Al2 Mg1 O4 (space group Pnma, no. 62) by DFT-r2SCAN -> weighted surface energy of the Wulff shape 1.57 J/m², area fraction of the dominant facet family in the Wulff shape 25 %, ECS flatness 1.26, particle elongation (Gibbs–Wulff construction) 1, particle sphericity from the Wulff construction 0.93, energy of formation of a 5 nm nanocrystal -3.041 eV atom⁻¹ [measured: Al2 Mg1 O4 (spinel, Fd-3m): mean surface energy = 1.8 J/m² (surface enthalpy, average over faces, derived indirectly, oxide melt solution calorimetry)]
Mg4CdTeSe4 (space group Imm2) by r²SCAN+rVV10 -> bulk modulus B 48 GPa